Simulation summary

| formula | case | method | remark | result |
|---|---|---|---|---|
| fluorine-doped silicate glass (SiOF) with 7 at% F (Si₃₆F₈O₆₈ supercell) | reaction Si-O + H2S → Si-SH + H-O of one molecule with one Si-O bond, product state, one 1.63 Å Si–O bond chosen for a low-energy product, attacked Si bonded to 4 O, leaving O bonded to 2 Si at 128° to the reacting bond | r2SCAN+rVV10 | the glass is a bond-switching model | d(Si–O) between the attacked and leaving atoms 3.41 angstrom; Si···S separation of the attacked centre and the guest molecule's S 2.12 angstrom; interatomic distance between the reacting molecule's S and the migrating H 5.31 angstrom; r(leaving O···transferred H) 0.97 angstrom |
| vitreous HfSiO₄ | reaction Si-O + HCl → Si-Cl + H-O of one molecule with one Si-O bond, FS, typical bond of 1.65 Å, Si bonded to 4 O, leaving O to 1 Si and 2 Hf at 125° and 137° to it | r2SCAN+rVV10 | a learned potential made the glass; other bonds change too | d(Si–O) between the attacked and leaving atoms 3.01 angstrom; Si···Cl separation of the attacked centre and the guest molecule's Cl 2.14 angstrom; interatomic distance between the reacting molecule's Cl and the migrating H 2.54 angstrom; r(leaving O···transferred H) 0.97 angstrom |